Computed values

Compound & System & Theory & Remark & Point-defect segregation energy from bulk RuAl (negative if exothermic) [eV] \\
\hline
diffusion of the Ru vacancy along the coincidence interface of RuAl(110) with Ti(0001) & near-coincidence match 10:18, rotated through 5.3°, Ti layer strained in plane by -2.2% and -4.2% & GGA-PBEsol & the same calculation in r2SCAN missed its lab check; an idealized interface & -0.18 \\
diffusion of the Ru self-interstitial along the Σ9 (221)[1-10] symmetric tilt grain boundary in CsCl-type RuAl & - & GGA-PBEsol & not checked against measurements & -4.35 \\
diffusion of the Ru self-interstitial along the coincidence interface of RuAl(110) with Ta-terminated WC-type TaN(0001) & 6:10 surface unit cells, twist angle 24.7°, in-plane strain in TaN of 1.6% and -0.5% & r²SCAN & this method missed its lab check; an idealized interface & -1.31 \\
diffusion of the Al self-interstitial along the coincidence interface of RuAl(110) with Ti-terminated TiN(111) & 13:21 surface unit cells, twist angle 11.3°, in-plane strain in TiN of 1.7% and -1.2% & RPBE & the same calculation in r2SCAN missed its lab check; an idealized interface; the defect's lowest form includes an antisite, and might come apart & -1.67 \\